1. PdBi2 (space group I4/mmm), r2SCAN structure: PBEsol + Boltzmann transport with a constant mean free path (remark: the same calculation in r2SCAN missed its lab check; without dispersion, so weakly bound layers or chains may lie too far apart; the lattice has imaginary phonons at 295 K in one or more functionals) ordinary weak-field Hall coefficient at 295 K (negative if electron-like) (field along a) -2.05 ×10⁻¹⁰ m³/C, ordinary weak-field Hall coefficient at 295 K (negative if electron-like) (field along c) -3.09 ×10⁻¹⁰ m³/C, ordinary weak-field Hall coefficient at 295 K (negative if electron-like) (averaged over directions) -2.40 ×10⁻¹⁰ m³/C
2. Si(100)-(2×1) with H-Si-Si-H surface dimers (one H per dimer atom), reaction PCl3 → PCl2* + Cl*, surface cell area 1.18 nm², p = 10 Pa: transition-state theory on r2SCAN+rVV10 (remark: this method missed its lab check on sticking probabilities; with estimated vibrations) log10 of the net rate per site in s⁻¹, ignoring competing reactions (150 °C) -14.8, log10 of the net rate per site in s⁻¹, ignoring competing reactions (250 °C) -12.0, log10 of the net rate per site in s⁻¹, ignoring competing reactions (350 °C) -10.1, log10 of the net rate per site in s⁻¹, ignoring competing reactions (450 °C) -8.7
3. HF on F-precovered Ir(211) (14.6 F/nm²), surface cell area 1.09 nm²: rev-vdW-DF2 (remark: an adsorbed state may be short-lived; the layer has a lower arrangement that the search missed) F-H bond length within the adsorbate 0.94 Å
4. clean (110) surface of tungsten, reaction MoO2Cl2 → MoOCl2* + O* at a full inhibitor layer of 3-hexyne (bound by hexyne → C6H9* + ½ H2; 3.4 per nm²), surface cell area 1.48 nm², p = 10 Pa: transition-state theory on r2SCAN+rVV10 (remark: not checked against measurements; from a constrained structure, not a true saddle; the top may be a constrained point on the way into the layer; with estimated vibrations) log10 of the net rate per site in s⁻¹, ignoring competing reactions (250 °C) 1.9, log10 of the net rate per site in s⁻¹, ignoring competing reactions (400 °C) 1.3, log10 of the net rate per site in s⁻¹, ignoring competing reactions (550 °C) 1.0
5. amorphous MoO₃ surface bearing 4.1 OH groups per square nanometer, a model of the native oxide on Mo metal, reaction O-H* + HfCl4 → O-HfCl3* + HCl at a full inhibitor layer of aniline (bound by aniline + OH* → C6H6N* + H2O; 2.7 per nm²), 1.46 nm² supercell: r2SCAN+rVV10 (remark: not checked against measurements; a structure isn't fully relaxed; one patch of a glass that a learned potential made) reaction energy (from the separated reactants to the separated products) -0.68 eV
6. O vacancy in a stack of orthorhombic Hf0.5Zr0.5O2 between W(001) electrodes, host: orthorhombic Hf₀.₅Zr₀.₅O₂, site coordination: 1 Hf + 2 Zr, distance from electrode surface plane: 9.0 Å at interface 2, density: 7.5×10¹³ cm⁻²: DFT (r2SCAN) (remark: one site in one model; another charge is nearly as low) charge state at the electrode's Fermi level 1 e, number of Bader electrons that the electrode gains from the defect 0.24, shortest distance across the vacancy, Hf-Zr 3.63 Å
7. rock salt Ga0.75Sc0.25N with Al on 8.33% of the cation sites, stress-free, one quasi-random Ga32Sc12Al4N48 cell: DFT (PBEsol) (remark: the same calculation in r2SCAN+rVV10 missed its lab check) energy relative to the wurtzite phase 409.7 meV per formula unit
8. dissociative attachment process e + MoOCl(NH₂) → Cl⁻ + MoO(NH₂) in the gas phase: ωB97M-V//ωB97X-D3(BJ) (remark: not checked against measurements; a ground state's spin is unsure) thermochemical threshold energy at 0 K 0.87 eV